## tetragonal (P42/nmc) HfO2 with V on 6.25% of the cation sites and N on 3.12% of the anion sites, stress-free, one quasi-random Hf30V2O62N2 cell
GGA-PBEsol results
remark: the same calculation in r2SCAN+rVV10 missed its lab check
energy above the polar orthorhombic phase (Pca2_1): 34.3 meV per formula unit